Calculated properties

At the r2SCAN meta-GGA level, ordered Cd0.875Zn0.125S (#38) shows a calculated widest gap near the Fermi level of 1.612 eV and a calculated gap between filled and empty levels of 1.612 eV.
According to rev-vdW-DF2, a (100) slab of LaIr2GaGe (#129) (6.3 Å thick film) (remark: doubtful: it includes the strain energy of another functional's geometry) has a surface energy of 1.55 J/m2.
At the AM05 level, a (010) slab of Cs4RhO4 (#12) (9.9 Å thick film) shows a net magnetic moment of 0.33 μB/atom.
At the HISS+SOC level, a (100) slab of Zn3SSe2 (#119) (7.8 Å thick film) shows a calculated band gap of 3.43 eV.
According to HSE06 hybrid DFT, a neutral Sc-on-La antisite defect in La3Y3ScSe8 (#166) (30-atom supercell, referenced to the pure elements) (remark: doubtful: it includes the strain energy of another functional's geometry) has a formation energy of 1.36 eV.
At the r2SCAN meta-GGA level, the (110) surface of Sc3In2Te6 (C2/m) (11.9 Å film) shows an electron affinity of 4.66 eV.
According to rMS-RPBEl, Co3NiMn4 (#229) (remark: doubtful: it includes the strain energy of another functional's geometry) has a formation energy of -0.17 eV/atom.
At the vdW-DF-C09 level, a (001) slab of Y6Rh5Ga (#71) (7.2 Å thick film) shows a work function of 3.14 eV.
At the optB88-vdW level, a sheet of SnPtSe4 (C2/m) (1 layer) shows a cleavage energy of 0.38 J/m2.
According to rVV10, HfZr3SeTe7 (#6) has a density of states within about 0.4 eV of the Fermi level of 0.299 states/eV per atom.
At the r2SCAN+D4 level, Cl substituting for Te (next to 1 As and 2 Sb) in SbAsTe3 (Pnma) (1 in 24) (remark: doubtful: it includes the strain energy of another functional's geometry) shows a substitution energy of -0.42 eV.
According to r2SCAN meta-GGA, substitutional Cd on the Cu site (4-fold site) in Cu3InO6 (#65) (on 1 of 9 sublattice sites) has a lattice constant a of 7.006 Å, a lattice constant b of 9.772 Å, a lattice constant c of 3.129 Å, a mean distance from the doped site to its 4 nearest neighbours of 2.016 Å and a change in volume per atom of 2.939 %.
According to r2SCAN meta-GGA, a (100) slab of HgTl4S2 (#2) (7.8 Å thick film) has a surface energy of 0.21 J/m2.
According to mBEEF, MnFe2ZnN (#123) has a density of states within about 0.4 eV of the Fermi level of 0.685 states/eV per atom, a spin polarisation near the Fermi level of -37.43 % and a largest spin moment on one atom of 3.037 μB.
At the DFT (PBEsol) level, a neutral Ti vacancy (next to 2 In and 10 Ti) in Ti5In (P-62m) (36-atom cell, In-rich) shows a formation energy of 1.88 eV.
According to r2SCAN+D3(BJ)-ATM, Mg4Al2Ta2SeN7 (#1) (pair in the far arrangement) has a calculated widest gap near the Fermi level of 2.570 eV and a calculated gap between filled and empty levels of 0.607 eV.
According to SevenNet-0 (machine-learned potential), a neutral Pd vacancy defect in TlPdF3 (#221) (40-atom supercell, referenced to the pure elements) has a formation energy of -0.71 eV.
According to SG4, AgSn2Sb3 (#9) has a density of states within about 0.4 eV of the Fermi level of 0.177 states/eV per atom.
At the SevenNet-l3i5 (machine-learned potential) level, a (010) slab of HNiOCl (#160) (8.1 Å thick film) shows a surface energy of 0.45 J/m2.
At the r2SCAN meta-GGA level, huntite-type EuAl3B4O12 (remark: doubtful: the run may have ended in a false, metastable or unconverged electronic or spin state) shows a density of states within about 0.4 eV of the Fermi level of 0.234 states/eV per atom and a spin polarisation near the Fermi level of 78.27 %.
According to HSE06 hybrid DFT, a (110) slab of TaNb2Al (#123) (11.9 Å thick film) has a calculated band gap of 0.00 eV.
According to optB88-vdW, a neutral Se vacancy in AsSeCl (C2/m) (36-atom cell) has a calculated widest gap near the Fermi level of 1.199 eV and a calculated gap between filled and empty levels of 1.199 eV.
At the HSE06 hybrid DFT level, As substituting for Si in Nb3Si2 (P4/mbm) (1 in 12) shows a density of states within about 0.4 eV of the Fermi level of 0.457 states/eV per atom.
According to sX-LDA, the (010) surface of Cd2ZnSeTe2 (Cmc21) (7.6 Å film) has an electron affinity of 4.03 eV.